Calculated properties

Q: What does DFT-LDA give for ScInN2 [P4/mmm] (remark: doubtful)?
A: The electron effective mass m* is 0.23 m0.

Task: estimate the DFT (PBEsol) result for monoclinic palladium selenate [C2/c].
Answer: electron effective mass m* 1.68 m0

Q: What does WC give for tetragonal ordered Sn0.5Si0.5O2 [I-4]?
A: The electron effective mass m* is 0.61 m0.

Q: What does RPBE give for trigonal C5PbSi4 [P3m1]?
A: The electron effective mass m* is 0.52 m0.

Task: estimate the DFT-LDA result for HfGeO4 [P-4m2] (at 8 GPa).
Answer: electron effective mass m* 0.25 m0

Task: estimate the DFT (PBE) result for Sn4S5Se3 [Cm].
Answer: electron effective mass m* 0.37 m0

Task: estimate the MS2 result for rhombohedral silver sulfide bromide [R32].
Answer: electron effective mass m* 0.20 m0

Q: What does r2SCAN meta-GGA give for orthorhombic H2Mg2O5Si [Imm2] (+2% biaxial strain in the (001) plane, other dimensions held)?
A: The electron effective mass m* is 0.47 m0.

Task: estimate the GFN1-xTB (tight binding) result for W3MoSe8 [Imm2] (+0.5% biaxial strain in the (001) plane) (remark: doubtful).
Answer: electron effective mass m* 0.76 m0

Task: estimate the r2SCAN meta-GGA result for monoclinic Al2GaN4Y [C2/m].
Answer: electron effective mass m* 0.48 m0

Q: What does r2SCAN meta-GGA give for cubic AgAsCl6CsRb [F-43m] (on the lattice of CsRbAgSbCl6)?
A: The electron effective mass m* is 0.35 m0.

Q: What does DFT (PBEsol) give for orthorhombic Hf3O8Si [Amm2]?
A: The electron effective mass m* is 0.75 m0.

Q: What does DFT (PBEsol) give for rhombohedral As2B4PSb [R3m]?
A: The electron effective mass m* is 0.32 m0.

Task: estimate the r2SCAN meta-GGA result for GaYN2 [P-4m2].
Answer: electron effective mass m* 0.23 m0

Task: estimate the DFT-LDA result for orthorhombic CoKO2 [Cmme] (+3% biaxial strain in the (001) plane, other dimensions held).
Answer: electron effective mass m* 3.04 m0

Q: What does r2SCAN meta-GGA give for Al2Ge2O5 [P-3m1] (on the lattice of Sc2Ge2O5)?
A: The electron effective mass m* is 0.29 m0.